(0001) face of alpha-quartz SiO2 bearing 9.7 geminal silanols per square nanometer, etch step (*O)2SiF2 + CF4(g) → (*O)SiF3 + *OCF3 (CF4 breaking the Si-O back bond), 1.44 nm² surface cell | r²SCAN+rVV10 | length of the new Si-F bond in the product: 1.58 Å | length of the new O-C bond in the product: 1.32 Å